DFT results

## TiSi$_2$P$_4$ [R3m]
r²SCAN results
ρ$_{calc}$: 2.72 g/cm^3
formation energy ΔE$_{cp}$ relative to the most competing phases: 77 meV atom⁻¹
cohesive energy: 4.36 eV per atom

## W₄MoCrZn₆Al₁₂ [Pm, #6]
r2SCAN+rVV10 results
ρ$_{calc}$: 7.71 g/cm^3
formation energy ΔE$_{cp}$ relative to the most competing phases: 26 meV atom⁻¹
cohesive energy: 4.25 eV per atom
DOS at the Fermi level: 0.07 per eV per atom

## cadmium phosphorus triselenide (Cd$_2$P$_2$Se$_6$) [R$\bar{3}$]
r2SCAN+rVV10 results
ρ$_{calc}$: 5.08 g/cm^3
cohesive energy: 3.00 eV per atom
experiment: density = 5.03 g/cm³ (rhombohedral, experimental)

## Cu$_2$ThTe$_3$ [Cmcm]
r2SCAN+rVV10 results
ρ$_{calc}$: 7.95 g/cm^3
formation energy ΔE$_{cp}$ relative to the most competing phases: 43 meV atom⁻¹
cohesive energy: 4.41 eV per atom
DOS at the Fermi level: 0.06 per eV per atom

## Tl$_7$Sc$_9$O$_{24}$ [R$\bar{3}$]
r²SCAN results
ρ$_{calc}$: 6.98 g/cm^3
cohesive energy: 5.41 eV per atom

## K$_2$Hf$_6$P$_3$Te$_6$ [P$\bar{3}$1m]
r2SCAN+rVV10 results
ρ$_{calc}$: 7.40 g/cm^3
formation energy ΔE$_{cp}$ relative to the most competing phases: -25 meV atom⁻¹
cohesive energy: 5.22 eV per atom
DOS at the Fermi level: 0.27 per eV per atom

## Ga6AlTcSi8O28 [P1]
r²SCAN results
ρ$_{calc}$: 4.16 g/cm^3
formation energy ΔE$_{cp}$ relative to the most competing phases: 72 meV atom⁻¹
cohesive energy: 5.83 eV per atom

## Na2SrO2 [P-3m1]
r²SCAN results
ρ$_{calc}$: 3.67 g/cm^3
formation energy ΔE$_{cp}$ relative to the most competing phases: 16 meV atom⁻¹
cohesive energy: 3.92 eV per atom